First-principles data

Formula  Space group  Case  Theory  Result
Ir2Ni6GeSi7  Pm  +1% biaxial strain in the (001) plane, other dimensions held  r2SCAN meta-GGA  mean distance to the nearest neighbour 2.321 Å; shortest distance from Ir to its first shell of neighbours 2.343 Å; longest distance from Ir to its first shell of neighbours 2.910 Å
TiNiGeSi  Pm  uniaxial [100] strain of +3%, laterally clamped  DFT (PBEsol)  mean distance to the nearest neighbour 2.443 Å; shortest distance from Si to its first shell of neighbours 2.360 Å; longest distance from Si to its first shell of neighbours 2.892 Å
hafnium germanate  Cmmm  +3.6% [001]/[100] shear strain  DFT (PBEsol)  mean distance to the nearest neighbour 1.941 Å; shortest distance from O to its first shell of neighbours 1.898 Å; longest distance from O to its first shell of neighbours 2.100 Å
TaWAl4  Cmmm  on the lattice of TaWSi4  DFT (PBEsol)  mean distance to the nearest neighbour 2.626 Å; mean distance from the Al site to its 10 nearest neighbours 2.650 Å
alpha-gallium oxide  R-3c  ε_biax = +2% in the (0001) plane, all other strains zero  DFT (PBEsol)  mean distance to the nearest neighbour 1.961 Å; shortest distance from O to its first shell of neighbours 1.961 Å; longest distance from O to its first shell of neighbours 2.108 Å
monoclinic GaAlO3  C2/m  +1.5% biaxial strain in the (001) plane, other dimensions held  DFT (PBEsol)  mean distance to the nearest neighbour 1.821 Å; shortest distance from Ga to its first shell of neighbours 1.950 Å; longest distance from Ga to its first shell of neighbours 2.093 Å
rhombohedral lanthanum aluminate  -  keeping the DyAlO3 lattice  DFT (PBE)  mean distance to the nearest neighbour 1.998 Å; mean distance from the La site to its 3 nearest neighbours 2.493 Å
Ga2SeS  -  2D slab, uniaxial strain of -1% parallel to the shortest primitive vector  DFT (PBE)  mean distance to the nearest neighbour 2.430 Å; height between the outermost atoms 4.764 Å; shortest distance from Se to its first shell of neighbours 2.470 Å; longest distance from Se to its first shell of neighbours 2.476 Å; transverse strain in the plane 0.235 %
O1-nickel dioxide  P-3m1  ε_biax = +1% in the (0001) plane, all other strains zero  PBE+D3(BJ)  mean distance to the nearest neighbour 1.889 Å; shortest distance from Ni to its first shell of neighbours 1.889 Å; longest distance from Ni to its first shell of neighbours 1.889 Å
TaWSe4  -  2D slab  DFT (PBE)  mean distance to the nearest neighbour 2.583 Å; height between the outermost atoms 3.776 Å; lattice constant a 3.303 Å; lattice constant b 6.111 Å; mean distance from the Ta site to its 8 nearest neighbours 2.706 Å
rhombohedral barium titanate  -  uniaxial [0001] strain of -1.5%, laterally clamped  DFT (PBE)  mean distance to the nearest neighbour 2.061 Å; shortest distance from Ba to its first shell of neighbours 2.787 Å; longest distance from Ba to its first shell of neighbours 2.938 Å
InBN2  P-6m2  keeping the GaBN2 lattice  r2SCAN+rVV10  mean distance to the nearest neighbour 1.692 Å; mean distance from the In site to its 3 nearest neighbours 1.692 Å
Sb2STe2  -  sheet, +2.4% biaxial strain in its plane  r2SCAN meta-GGA  mean distance to the nearest neighbour 2.688 Å; height between the outermost atoms 7.011 Å; shortest distance from S to its first shell of neighbours 2.448 Å; longest distance from S to its first shell of neighbours 2.448 Å
Sc2InN3  C2/m  +1.5% [010]/[100] shear strain  DFT (PBEsol)  mean distance to the nearest neighbour 2.236 Å; shortest distance from N to its first shell of neighbours 2.194 Å; longest distance from N to its first shell of neighbours 2.340 Å
GeBi2S2Te2  -  2D slab, biaxial strain ε_∥ = +0.5%  DFT (PBEsol)  mean distance to the nearest neighbour 2.853 Å; height between the outermost atoms 10.38 Å; shortest distance from Ge to its first shell of neighbours 2.783 Å; longest distance from Ge to its first shell of neighbours 2.783 Å
Sc3InGaN5  I4mm  +1% uniaxial strain along [001], other dimensions held  DFT (PBEsol)  mean distance to the nearest neighbour 2.177 Å; shortest distance from Sc to its first shell of neighbours 2.140 Å; longest distance from Sc to its first shell of neighbours 2.370 Å
CuNb2MoCo8  P-4m2  keeping the TiNb2MoCo8 lattice  DFT (PBE)  mean distance to the nearest neighbour 2.481 Å; mean distance from the Cu site to its 16 nearest neighbours 2.793 Å
NiCuAl2  P2/m  ε_biax = +1% in the (001) plane, all other strains zero  DFT (PBEsol)  mean distance to the nearest neighbour 2.532 Å; shortest distance from Cu to its first shell of neighbours 2.532 Å; longest distance from Cu to its first shell of neighbours 2.737 Å
Pb2SbNbO6  Amm2  ε_biax = +2.4% in the (001) plane, all other strains zero  DFT (PBEsol)  mean distance to the nearest neighbour 2.073 Å; shortest distance from Nb to its first shell of neighbours 1.838 Å; longest distance from Nb to its first shell of neighbours 1.953 Å
NbWS2Se2  -  2D slab, biaxial strain ε_∥ = -1.5%  DFT (PBEsol)  mean distance to the nearest neighbour 2.444 Å; height between the outermost atoms 3.288 Å; shortest distance from W to its first shell of neighbours 2.389 Å; longest distance from W to its first shell of neighbours 2.531 Å
Ca4Cu2PbBi  R-3m  on the lattice of Ca4Ag2PbBi  DFT (PBE)  mean distance to the nearest neighbour 3.180 Å; mean distance from the Cu site to its 14 nearest neighbours 3.536 Å
CoNiBr4  -  2D slab, biaxial strain ε_∥ = +1.5%  DFT (PBE)  mean distance to the nearest neighbour 2.578 Å; height between the outermost atoms 2.792 Å; shortest distance from Co to its first shell of neighbours 2.600 Å; longest distance from Co to its first shell of neighbours 2.612 Å
HfVSe2Te2  -  2D slab, keeping the HfTaSe2Te2 lattice  DFT (PBEsol)  mean distance to the nearest neighbour 2.609 Å; height between the outermost atoms 3.382 Å; mean distance from the V site to its 6 nearest neighbours 2.633 Å
hexagonal GST-147  -  ε_biax = +2% in the (0001) plane, all other strains zero  rVV10  mean distance to the nearest neighbour 3.103 Å; shortest distance from Ge to its first shell of neighbours 3.096 Å; longest distance from Ge to its first shell of neighbours 3.096 Å
Al3InN4  P6_3mc  ε_biax = +3% in the (0001) plane, all other strains zero  DFT (PBEsol)  mean distance to the nearest neighbour 1.962 Å; shortest distance from In to its first shell of neighbours 2.159 Å; longest distance from In to its first shell of neighbours 2.210 Å
ZnCdGa4Se8  C2  keeping the ZnCdAl4Se8 lattice  r2SCAN meta-GGA  mean distance to the nearest neighbour 2.437 Å; mean distance from the Ga site to its 4 nearest neighbours 2.423 Å
indium monosulfide  P-6m2  keeping the InSe lattice  PBE+D3(BJ)  mean distance to the nearest neighbour 2.579 Å; mean distance from the S site to its 3 nearest neighbours 2.579 Å
NiIn  P3m1  keeping the AgIn lattice  DFT (PBE)  mean distance to the nearest neighbour 2.549 Å; mean distance from the Ni site to its 12 nearest neighbours 2.868 Å
NaAgSe  P4/nmm  +1.5% biaxial strain in the (001) plane, other dimensions held  DFT-LDA  mean distance to the nearest neighbour 2.802 Å; shortest distance from Ag to its first shell of neighbours 2.734 Å; longest distance from Ag to its first shell of neighbours 3.187 Å
ZrC  Fm-3m  on the lattice of ZrN  DFT (PBEsol)  mean distance to the nearest neighbour 2.272 Å; mean distance from the C site to its 6 nearest neighbours 2.272 Å
AgV2Sb3  P-4m2  keeping the AgHf2Sb3 lattice  DFT (PBEsol)  mean distance to the nearest neighbour 2.899 Å; mean distance from the V site to its 9 nearest neighbours 2.985 Å
K5CuS3  P-62m  keeping the K5NaS3 lattice  r2SCAN meta-GGA  mean distance to the nearest neighbour 2.802 Å; mean distance from the Cu site to its 3 nearest neighbours 2.327 Å